First-principles data

| formula | space group | theory | remark | mixing energy relative to Sb and As in the R-3m structure [meV per atom] |
|---|---|---|---|---|
| SbAs3 | R-3m | SevenNet-l3i5 (machine-learned potential) | - | -2.851 |
| Sb3As | R3m | DFT (PBEsol) | doubtful: it includes the strain energy of another functional's geometry | 7.570 |